ZrK₂S₃ in Cmcm, orthorhombic
functional: r2SCAN+rVV10
splitting of the top two valence bands: 0.22 eV

V₄Si₄O₁₃ in P-1, triclinic
functional: r2SCAN+U
density-of-states mass of conduction electrons: 9.7 m0
conduction-band effective DOS at 300 K: 7.6e+20 cm⁻³
ΔE to next CB (same spin): 0.00 eV
effective mass of a hole (m*_h): 19 m0
hole DOS mass m_dh: 7.2 m0
valence-band effective DOS at 300 K: 4.9e+20 cm⁻³